Fe5Pt3 (I-4m2, tetragonal), under 1.5 GPa pressure by DFT (PBEsol) => net spin moment 1.83 μB per atom